[rev-vdW-DF2] dissociation of adsorbed N2O into adsorbed NO and N on PF3-precovered Ru(0001) (2.9 PF3 per nm²), 1.02 nm² surface supercell: N–N distance at the transition state (breaking bond) = 1.62 Å, absolute value of the transition-state imaginary frequency, frozen slab = 340 cm⁻¹, net Bader charge of the adsorbate at the transition state = -1.16 e, ZPE difference between transition state and initial state = -0.03 eV